Y2CBi [P63/mmc] / DFT-r2SCAN / ΔH_f: -0.73 eV atom⁻¹
Au₂Pd₅ [No. 15] / DFT-r2SCAN / ΔH_f: -0.03 eV atom⁻¹
AgAl₂CaCu₂ [No. 65] / DFT-r2SCAN / ΔH_f: -0.29 eV atom⁻¹
F₁₂Ta₂V [No. 2] / r2SCAN+U+rVV10 / ΔH_f: -3.41 eV atom⁻¹
Cu₃Ni₂Sc₄ [No. 164] / DFT-r2SCAN / ΔH_f: -0.28 eV atom⁻¹
Cu₂IrNiO₆ [No. 146] / r2SCAN+U / ΔH_f: -0.87 eV atom⁻¹
Sc2CoRh [P4/mmm] / DFT-r2SCAN / ΔH_f: -0.69 eV atom⁻¹
La3Ir3Ga2 [Cmcm] / DFT-r2SCAN / ΔH_f: -0.80 eV atom⁻¹
Pt₂Sr₂Zn₁₅ [No. 166] / DFT-r2SCAN / ΔH_f: -0.31 eV atom⁻¹
Ti4Cr2Si5 [Ibam] / DFT-r2SCAN / ΔH_f: -0.63 eV atom⁻¹
CGeSc₂Y [No. 123] / DFT-r2SCAN / ΔH_f: -0.77 eV atom⁻¹
AuCoLa₆Ru₂ [No. 146] / DFT-r2SCAN / ΔH_f: -0.27 eV atom⁻¹
Au₃Ga₆La₂ [No. 189] / DFT-r2SCAN / ΔH_f: -0.65 eV atom⁻¹
CFe₂P₂Y₂ [No. 12] / DFT-r2SCAN / ΔH_f: -0.89 eV atom⁻¹
La₃Se₆Y [No. 14] / r2SCAN+rVV10 / ΔH_f: -2.25 eV atom⁻¹
K₂NiRh₂Se₆ [No. 12] / DFT-r2SCAN / ΔH_f: -0.74 eV atom⁻¹
Cl₃SbSr₃ [No. 221] / r2SCAN+rVV10 / ΔH_f: -2.26 eV atom⁻¹
Br₃FLi₄ [No. 31] / DFT-r2SCAN / ΔH_f: -2.05 eV atom⁻¹
AgCu₂F₈Ru [No. 2] / r2SCAN+U / ΔH_f: -1.72 eV atom⁻¹
AlCa₂Pd₄Si₃ [No. 115] / DFT-r2SCAN / ΔH_f: -0.80 eV atom⁻¹
Sb₂Sc [No. 62] / DFT-r2SCAN / ΔH_f: -0.66 eV atom⁻¹
AsCrS [No. 198] / DFT-r2SCAN / ΔH_f: -0.60 eV atom⁻¹
Ca₂KN₄Tc [No. 31] / DFT-r2SCAN / ΔH_f: -0.79 eV atom⁻¹
Ag₃Br₂F₆In [No. 12] / DFT-r2SCAN / ΔH_f: -1.50 eV atom⁻¹
Cu2NiTaO6 [P1] / r2SCAN+U / ΔH_f: -1.60 eV atom⁻¹
BaCu₃O₁₂Pd₄ [No. 204] / r2SCAN+U / ΔH_f: -0.89 eV atom⁻¹
HfSc₃Zn₄ [No. 123] / DFT-r2SCAN / ΔH_f: -0.36 eV atom⁻¹
GaTaZr [No. 46] / DFT-r2SCAN / ΔH_f: -0.40 eV atom⁻¹
C30H35N3O4 [P1] / r2SCAN+rVV10 / ΔH_f: -0.15 eV atom⁻¹
Br₁₂Ca₃Cs₄Sr [No. 229] / r2SCAN+rVV10 / ΔH_f: -2.25 eV atom⁻¹
AsIr₂SbZr₂ [No. 6] / DFT-r2SCAN / ΔH_f: -1.07 eV atom⁻¹
AgCuSe [No. 8] / DFT-r2SCAN / ΔH_f: -0.10 eV atom⁻¹